Calculated properties

manganese cobalt iridium silicide (Mn4CoIrSi2) (P-4m2)
functional: r²SCAN
Si 3p electron count per atom (filled states): 3.2
normalized first moment of the occupied Si 3p projected density of states about E_F: -4.96 eV